Computed values

Calculations on amorphous Ge40Te37S23 with r2SCAN+rVV10 (remark: a learned potential made the glass) yield a mean Born charge (Ge) of 2.28 e, a mean Born charge (S) of -2.19 e and a mean Born charge (Te) of -1.12 e.
Calculations on HfTiO4 glass with r2SCAN+rVV10 (remark: a learned potential made the glass) yield a mean Born charge (Hf) of 5.23 e, a mean Born charge (O) of -2.56 e and a mean Born charge (Ti) of 4.99 e.
With r2SCAN+rVV10, we obtain for amorphous Ge30As7S35Te28 (remark: a learned potential made the glass) a mean Born charge (As) of 0.88 e, a mean Born charge (Ge) of 2.35 e, a mean Born charge (S) of -1.70 e and a mean Born charge (Te) of -0.65 e.
Calculations on gallium-silicon-selenium glass (10 at.% Ga, 28 at.% Si and 62 at.% Se) with r2SCAN+rVV10 (remark: a learned potential made the glass) yield a mean Born charge (Ga) of 2.13 e, a mean Born charge (Se) of -1.29 e and a mean Born charge (Si) of 2.10 e.
With r2SCAN+rVV10, we obtain for Si35.8Al4.9O20.2N39.2 glass (remark: a learned potential made the glass) a mean Born charge (Al) of 2.80 e, a mean Born charge (N) of -2.31 e, a mean Born charge (O) of -1.98 e and a mean Born charge (Si) of 3.26 e.
With r2SCAN+rVV10, we obtain for Sn23.1Ga9.7Zn3.2O64 glass (remark: a learned potential made the glass) a mean Born charge (Ga) of 3.09 e, a mean Born charge (O) of -2.05 e, a mean Born charge (Sn) of 4.08 e and a mean Born charge (Zn) of 2.24 e.
With r2SCAN+rVV10, we obtain for amorphous Zr51Al30Y19 oxide (remark: a learned potential made the glass) a mean Born charge (Al) of 2.92 e, a mean Born charge (O) of -2.35 e, a mean Born charge (Y) of 3.86 e and a mean Born charge (Zr) of 4.90 e.
Calculations on HZO glass (Zr:Hf = 66:34) with r2SCAN+rVV10 (remark: a learned potential made the glass) yield a mean Born charge (Hf) of 5.06 e, a mean Born charge (O) of -2.57 e and a mean Born charge (Zr) of 5.18 e.
Calculations on In33.7Mg7.9O58.4 glass with r2SCAN+rVV10 (remark: a learned potential made the glass) yield a mean Born charge (In) of 3.21 e, a mean Born charge (Mg) of 2.08 e and a mean Born charge (O) of -2.13 e.
With r2SCAN+rVV10, we obtain for germanium-antimony-tellurium-sulfur glass (24 at.% Ge, 8 at.% Sb, 18 at.% Te and 50 at.% S) (remark: a learned potential made the glass) a mean Born charge (Ge) of 2.61 e, a mean Born charge (S) of -1.57 e, a mean Born charge (Sb) of 2.66 e and a mean Born charge (Te) of -0.26 e.
Calculations on amorphous Ti38Zr28Y21Lu13 oxide with r2SCAN+rVV10 (remark: a learned potential made the glass) yield a mean Born charge (Lu) of 3.93 e, a mean Born charge (O) of -2.53 e, a mean Born charge (Ti) of 4.79 e, a mean Born charge (Y) of 4.06 e and a mean Born charge (Zr) of 5.15 e.
With r2SCAN+rVV10, we obtain for amorphous In46Zn35Sn19 oxide (remark: a learned potential made the glass) a mean Born charge (In) of 3.25 e, a mean Born charge (O) of -2.11 e, a mean Born charge (Sn) of 3.95 e and a mean Born charge (Zn) of 2.17 e.
With r2SCAN+rVV10, we obtain for antimony-selenium-sulfur glass (39 at.% Sb, 27 at.% Se and 34 at.% S) (remark: a learned potential made the glass) a mean Born charge (S) of -2.29 e, a mean Born charge (Sb) of 3.34 e and a mean Born charge (Se) of -1.96 e.
With r2SCAN+rVV10, we obtain for Si22.5O55.8Na21.7 glass (remark: a learned potential made the glass) a mean Born charge (Na) of 1.05 e, a mean Born charge (O) of -1.58 e and a mean Born charge (Si) of 2.90 e.
With r2SCAN+rVV10, we obtain for amorphous Si87Mg13 oxide (remark: a learned potential made the glass; the cells have voids) a mean Born charge (Mg) of 1.97 e, a mean Born charge (O) of -1.60 e and a mean Born charge (Si) of 3.15 e.
With r2SCAN+rVV10, we obtain for Si23.5Ca5.2Zn4.5B4.1O62.8 glass (remark: a learned potential made the glass) a mean Born charge (B) of 2.18 e, a mean Born charge (Ca) of 2.35 e, a mean Born charge (O) of -1.66 e, a mean Born charge (Si) of 3.17 e and a mean Born charge (Zn) of 1.97 e.
With r2SCAN+rVV10, we obtain for Zr20.3Pb19.5O60.2 glass (remark: a learned potential made the glass) a mean Born charge (O) of -2.61 e, a mean Born charge (Pb) of 2.89 e and a mean Born charge (Zr) of 4.99 e.
With r2SCAN+rVV10, we obtain for amorphous Ta60Ti40 oxide (remark: a learned potential made the glass) a mean Born charge (O) of -2.59 e, a mean Born charge (Ta) of 6.51 e and a mean Born charge (Ti) of 5.16 e.
With r2SCAN+rVV10, we obtain for Ge13.6Ti8.7Nb6.1Hf3.9O67.7 glass (remark: a learned potential made the glass) a mean Born charge (Ge) of 3.82 e, a mean Born charge (Hf) of 5.06 e, a mean Born charge (Nb) of 5.53 e, a mean Born charge (O) of -2.16 e and a mean Born charge (Ti) of 4.79 e.
With r2SCAN+rVV10, we obtain for In16.5Zn15.2Zr9.5O58.8 glass (remark: a learned potential made the glass) a mean Born charge (In) of 3.29 e, a mean Born charge (O) of -2.27 e, a mean Born charge (Zn) of 2.13 e and a mean Born charge (Zr) of 4.98 e.
Calculations on amorphous Al61Zr25Ti14 oxide with r2SCAN+rVV10 (remark: a learned potential made the glass) yield a mean Born charge (Al) of 2.96 e, a mean Born charge (O) of -2.16 e, a mean Born charge (Ti) of 4.41 e and a mean Born charge (Zr) of 4.86 e.
Calculations on In17.8Sn13.4Si5.1O63.7 glass with r2SCAN+rVV10 (remark: a learned potential made the glass) yield a mean Born charge (In) of 3.31 e, a mean Born charge (O) of -2.03 e, a mean Born charge (Si) of 3.32 e and a mean Born charge (Sn) of 3.99 e.
Calculations on Al15.1Sn11.3In7.5Ga3.8O62.3 glass with r2SCAN+rVV10 (remark: a learned potential made the glass) yield a mean Born charge (Al) of 2.89 e, a mean Born charge (Ga) of 2.98 e, a mean Born charge (In) of 3.29 e, a mean Born charge (O) of -2.00 e and a mean Born charge (Sn) of 3.97 e.
Calculations on In22.8Si9.8Mg6.7O60.6 glass with r2SCAN+rVV10 (remark: a learned potential made the glass) yield a mean Born charge (In) of 3.22 e, a mean Born charge (Mg) of 2.09 e, a mean Born charge (O) of -1.95 e and a mean Born charge (Si) of 3.18 e.
Calculations on Ti15.2Ta7.9Ge6.3Nb2.2O68.4 glass with r2SCAN+rVV10 (remark: a learned potential made the glass) yield a mean Born charge (Ge) of 3.97 e, a mean Born charge (Nb) of 6.11 e, a mean Born charge (O) of -2.42 e, a mean Born charge (Ta) of 6.21 e and a mean Born charge (Ti) of 5.02 e.
With r2SCAN+rVV10, we obtain for amorphous Zn79Ga21 oxide (remark: a learned potential made the glass) a mean Born charge (Ga) of 2.79 e, a mean Born charge (O) of -2.01 e and a mean Born charge (Zn) of 2.07 e.
Calculations on amorphous Ge32Sb16Se31Te21 with r2SCAN+rVV10 (remark: a learned potential made the glass) yield a mean Born charge (Ge) of 2.16 e, a mean Born charge (Sb) of 2.43 e, a mean Born charge (Se) of -2.25 e and a mean Born charge (Te) of -1.81 e.
With r2SCAN+rVV10, we obtain for Ti22.6Ga4.5La4.2Hf3.5O65.2 glass (remark: a learned potential made the glass) a mean Born charge (Ga) of 3.41 e, a mean Born charge (Hf) of 5.37 e, a mean Born charge (La) of 4.49 e, a mean Born charge (O) of -2.55 e and a mean Born charge (Ti) of 5.04 e.
With r2SCAN+rVV10, we obtain for germanium-arsenic-tellurium glass (24 at.% Ge, 20 at.% As and 56 at.% Te) (remark: a learned potential made the glass) a mean Born charge (As) of 0.25 e, a mean Born charge (Ge) of 2.01 e and a mean Born charge (Te) of -0.95 e.
Calculations on germanium-antimony-selenium glass (9 at.% Ge, 30 at.% Sb and 61 at.% Se) with r2SCAN+rVV10 (remark: a learned potential made the glass) yield a mean Born charge (Ge) of 2.55 e, a mean Born charge (Sb) of 3.16 e and a mean Born charge (Se) of -1.93 e.
Calculations on amorphous Ge23Se42Te35 with r2SCAN+rVV10 (remark: a learned potential made the glass) yield a mean Born charge (Ge) of 2.42 e, a mean Born charge (Se) of -1.37 e and a mean Born charge (Te) of 0.05 e.
With r2SCAN+rVV10, we obtain for Si26.2P6.1O67.7 glass (remark: a learned potential made the glass) a mean Born charge (O) of -1.57 e, a mean Born charge (P) of 3.40 e and a mean Born charge (Si) of 3.25 e.